Computed values

hybrid DFT (HSE06) run on C₃MoTi₃ in Cmcm (remark: doubtful: it includes the strain energy of another functional's geometry) finished: heat of formation = -0.80 eV atom⁻¹
DFT (r2SCAN) run on Cr₂Mg₂O₇ in C2/m, (110) face, thickness t = 4.9 Å finished: largest on-site spin moment = 0.847 μ_B
DFT-PBEsol run on Ge₂PrRu₂ in I4/mmm finished: unit-cell edge length a = 4.228 angstrom, unit-cell parameter c = 9.895 angstrom [observed: a = 4.263, c = 10.022 Å (CeAl2Ga2 type)]
DFT-PBEsol run on CrMoPt₁₄ in P4/mmm, neutral Pt monovacancy (site 3 of 5), periodic cell with 32 atoms finished: density of states within about 0.4 eV of the Fermi energy = 1.179 states/eV per atom, spin polarisation of the electronic states near the Fermi level = 13.38 %, largest on-site spin moment = 2.577 μ_B
DFT-PBEsol run on IrNdSi₃ in I4mm finished: volume per atom = 17.2 Å³/atom
hybrid DFT (HSE06) run on lithium aluminum diselenide in Pna2₁, (010) face, thickness t = 8.3 Å finished: surface energy γ = 0.46 J/m2
vdW-DF2 run on Al₃CrLa₂ in P6₃/mmc, W-on-Cr substitution, substituted fraction x = 1/6 finished: density of states within about 0.4 eV of the Fermi energy = 0.729 states/eV per atom, spin polarisation of the electronic states near the Fermi level = -12.81 %, net spin magnetic moment per cell = 12.47 μ_B, largest on-site spin moment = 2.787 μ_B
r²SCAN+D3(BJ)-ATM run on CaClO₂Y in C2/m, S-on-Cl substitution, substituted fraction x = 1/6 (remark: doubtful: it includes the strain energy of another functional's geometry) finished: substitution energy E_sub = 3.15 eV